aqueous [Ti(C6H7O7)(OH)(H2O)3]²⁺ (distorted octahedral, singlet, ligand bound by 1 alcohol O and 1 carboxyl O, protonated at carboxyl O ×3; ligand, in any protonation state: citrate) was studied in B3LYP-D4/C-PCM with no outer waters, where its bond length from Ti to the ligand's alcohol O equals 1.789 Å, its bond length from Ti to the ligand's carboxyl O equals 2.130 Å, its bond length from Ti to hydroxide equals 1.771 Å, its shortest bond length from Ti to water equals 2.038 Å and its longest bond length from Ti to water equals 2.100 Å.